First-principles data

DFT-r2SCAN predicts that MnPS (P21/c) has a P–S nearest-neighbor distance of 2.22 Å and a Mn–P nearest-neighbor distance of 2.30 Å. DFT-r2SCAN predicts that CaIrO3-type F3MgNa has a Mg–F nearest-neighbor distance of 1.97 Å and a Na–F nearest-neighbor distance of 2.27 Å. DFT-r2SCAN predicts that NbCo2Ni (R-3m) has a distance between nearest cobalt atoms of 2.43 Å, a Co–Ni nearest-neighbor distance of 2.52 Å, a Nb–Co nearest-neighbor distance of 2.52 Å and a Nb–Ni nearest-neighbor distance of 2.57 Å. DFT-r2SCAN gives AlAu2GeLa (P4/nmm, tetragonal) an Au–Ge nearest-neighbor distance of 2.54 Å, an Au–Al nearest-neighbor distance of 2.58 Å and a La–Ge nearest-neighbor distance of 3.30 Å. DFT-r2SCAN gives N2Sc2Zr (R-3m, rhombohedral) a Sc–N nearest-neighbor distance of 2.20 Å and a Zr–N nearest-neighbor distance of 2.31 Å. r2SCAN+rVV10 gives Ag2Cs3KSb2 (Pm, monoclinic) an Ag–Sb nearest-neighbor distance of 2.69 Å, a K–Sb nearest-neighbor distance of 3.72 Å, a Cs–Sb nearest-neighbor distance of 3.73 Å, a Cs–K nearest-neighbor distance of 3.77 Å and a Cs–Ag nearest-neighbor distance of 3.85 Å. DFT-r2SCAN gives Au6Ge4Sr (I-42m, tetragonal) an Au–Ge nearest-neighbor distance of 2.50 Å and a Sr–Ge nearest-neighbor distance of 3.18 Å. DFT-r2SCAN gives S2Sc5Se5 (C2/m, monoclinic) a Sc–S nearest-neighbor distance of 2.57 Å and a Sc–Se nearest-neighbor distance of 2.64 Å. DFT-r2SCAN predicts that O8P2Tl3Y (P-3m1, trigonal) has a P–O nearest-neighbor distance of 1.52 Å, an Y–O nearest-neighbor distance of 2.24 Å and a Tl–O nearest-neighbor distance of 2.58 Å. r2SCAN+U gives CaCoO5Po (C2/c, monoclinic) a Co–O nearest-neighbor distance of 1.92 Å, a Po–O nearest-neighbor distance of 2.03 Å and a Ca–O nearest-neighbor distance of 2.36 Å. DFT-r2SCAN gives Mg3Ti3In2 (Amm2) a Ti–In nearest-neighbor distance of 2.94 Å, a Mg–Ti nearest-neighbor distance of 2.96 Å and a distance between nearest magnesium atoms of 2.97 Å. DFT-r2SCAN gives AsHgNaO4 (Cmcm, orthorhombic) an As–O nearest-neighbor distance of 1.68 Å, a Hg–O nearest-neighbor distance of 2.08 Å and a Na–O nearest-neighbor distance of 2.37 Å.